formula  symmetry  theory  remark  mixing energy relative to K2Sb2SSe3 and K2Sb2STe3 in the P1 structure [meV/atom]
triclinic K2Sb2STeSe2  No. 1  mBEEF  doubtful: it includes the strain energy of another functional's geometry  2.134